Computed values

K2Np3O8(TeO3)2 [P-1]
functional: r2SCAN+U
total magnetic moment per atom: 0.05 μ_B/atom

Ca3Ni3Ga [Cmcm, orthorhombic]
functional: r²SCAN
number of electrons in occupied 3d states per Ni atom: 9.0
occupied Ni 3d band centre relative to E_F: -1.66 eV
number of electrons in occupied 4s states per Ga atom: 1.5
occupied Ga 4s band centre relative to E_F: -6.63 eV
number of electrons in occupied 4p states per Ga atom: 2.9
occupied Ga 4p band centre relative to E_F: -2.61 eV

FrBr2 [I4/mmm, tetragonal]
functional: HSE
calculated direct band gap: 2.64 eV
calculated band gap including spin-orbit coupling: 2.55 eV
calculated SOC-corrected minimum direct gap: 2.55 eV

Hf2AsN [R3m, rhombohedral]
functional: r²SCAN
elastic shear modulus: 125 GPa
elastic modulus: 306 GPa
Poisson's coefficient ν: 0.23
mass density: 12.1 g/cm^3
inverse volume compressibility: 187 GPa
A_U: 0.13

RhPd3 [I4/mmm, tetragonal]
functional: r²SCAN
CIE L*: 89
CIELAB red-green coordinate a*: -1
b* coordinate in CIELAB colour space: 3
C*: 3

Ag5AuF2 [I4/mmm]
functional: r²SCAN
shortest Ag–F distance: 2.59 angstrom
minimum Ag–Ag interatomic distance: 2.89 angstrom
shortest Ag–Au distance: 2.89 angstrom

Y2Co2GeSiC [Cm]
functional: r²SCAN
mean atomic volume: 15.7 Å³ per atom

Ba2Mg12In5 [R-3m, rhombohedral]
functional: r²SCAN
formation energy per atom: -0.19 eV per atom

mottramite (lead copper vanadate hydroxide)
functional: r2SCAN+U
V_zz at the Pb nucleus: 14.8 ×10²¹ V/m²
electric field gradient asymmetry η at the lead nucleus: 0.31
V_zz at the Cu nucleus: -17.4 ×10²¹ V/m²
electric field gradient asymmetry η at the copper nucleus: 0.45
modulus of the copper nuclear quadrupole coupling e²Qq/h: 92.6 MHz
frequency of the uppermost Cu NQR line: 47.8 MHz

Tl3Pu2HfSe6 [C2/m, monoclinic]
functional: r2SCAN+rVV10
shortest Hf–Se distance: 2.70 angstrom
shortest Pu–Se distance: 2.92 angstrom
shortest Tl–Se distance: 3.24 angstrom

C7H17Cl3NOTa [P-1, triclinic]
functional: r2SCAN+rVV10 shifted to the HSE06 gap
photon energy at which the direct absorption coefficient reaches 1 μm⁻¹: 4.28 eV
calculated absorption edge offset above E_g: 0.04 eV
photon energy at which the direct absorption coefficient reaches 10 μm⁻¹: 4.59 eV
linear absorption coefficient (direct transitions, 589 nm): 0.00 per μm
photovoltaic efficiency limit of a 0.5 μm film from direct optical transitions: 0.0 %

Ba4Mn3O10 [Cmce, orthorhombic]
functional: r2SCAN+U shifted to the HSE06 gap
static index of refraction (electronic only): 2.18
ε_inf: 4.75
refractive index at 589 nm: 2.27
double refraction at long wavelengths: 0.071
optical birefringence at 589 nm: 0.077
reciprocal dispersive power: 18